Q: What does r2SCAN meta-GGA give for Ba$_2$SrTi$_3$O$_9$ in Cmmm (+1.2% axial strain in the [100] direction)?
A: The maximum first-shell Ba–neighbour separation r$_{max}$ is 2.851 Å and the ⟨ε$_⊥$⟩ is -0.264 %.

Task: estimate the r2SCAN+rVV10 result for Fe2CoNi in Pmmm.
Answer: magnetic moment 1.95 Bohr magnetons per atom